First-principles data

Within r²SCAN, harmonic, Zn₁₆O₁₅Se in Cm is found to have a r2SCAN wavenumber of the lowest Γ-point optical phonon (negative when imaginary) of 76 1/cm, a largest vibrational wavenumber at the Brillouin-zone centre (r2SCAN, LO shift omitted) of 557 1/cm, a lowest cell-doubling phonon frequency (r2SCAN, negative if imaginary) of 56 1/cm, a largest imaginary phonon frequency (r2SCAN, given as negative, 0 if none) of 0 1/cm, a maximum phonon wavenumber at the r2SCAN level of 567 1/cm and a first moment of the normalized r2SCAN phonon density of states of 303 1/cm.
UFeZn₂ in P2₁/m was studied in r²SCAN, harmonic, where its r2SCAN wavenumber of the lowest Γ-point optical phonon (negative when imaginary) equals 81 1/cm, its largest vibrational wavenumber at the Brillouin-zone centre (r2SCAN, LO shift omitted) equals 301 1/cm, its lowest cell-doubling phonon frequency (r2SCAN, negative if imaginary) equals 48 1/cm, its largest imaginary phonon frequency (r2SCAN, given as negative, 0 if none) equals 0 1/cm, its maximum phonon wavenumber at the r2SCAN level equals 316 1/cm and its first moment of the normalized r2SCAN phonon density of states equals 159 1/cm.
KAu₃Ge in P4/nmm was studied in r²SCAN, harmonic, where its r2SCAN wavenumber of the lowest Γ-point optical phonon (negative when imaginary) equals -40 1/cm, its largest vibrational wavenumber at the Brillouin-zone centre (r2SCAN, LO shift omitted) equals 234 1/cm, its lowest cell-doubling phonon frequency (r2SCAN, negative if imaginary) equals -49 1/cm, its largest imaginary phonon frequency (r2SCAN, given as negative, 0 if none) equals -49 1/cm and its maximum phonon wavenumber at the r2SCAN level equals 234 1/cm.
Zn7Pd(O2)8 in R-3 was studied in harmonic phonons (r²SCAN, with PBEsol+U's Born charges), where its r2SCAN wavenumber of the lowest Γ-point optical phonon (negative when imaginary) equals 125 1/cm, its largest vibrational wavenumber at the Brillouin-zone centre (r2SCAN, LO shift omitted) equals 872 1/cm, its lowest cell-doubling phonon frequency (r2SCAN, negative if imaginary) equals 90 1/cm, its largest imaginary phonon frequency (r2SCAN, given as negative, 0 if none) equals 0 1/cm, its maximum phonon wavenumber at the r2SCAN level equals 872 1/cm and its first moment of the normalized r2SCAN phonon density of states equals 354 1/cm.
Al2WO6 in P-31m was studied in r²SCAN, harmonic, where its r2SCAN wavenumber of the lowest Γ-point optical phonon (negative when imaginary) equals 263 1/cm, its largest vibrational wavenumber at the Brillouin-zone centre (r2SCAN, LO shift omitted) equals 879 1/cm, its lowest cell-doubling phonon frequency (r2SCAN, negative if imaginary) equals 107 1/cm, its largest imaginary phonon frequency (r2SCAN, given as negative, 0 if none) equals 0 1/cm, its maximum phonon wavenumber at the r2SCAN level equals 893 1/cm and its first moment of the normalized r2SCAN phonon density of states equals 460 1/cm.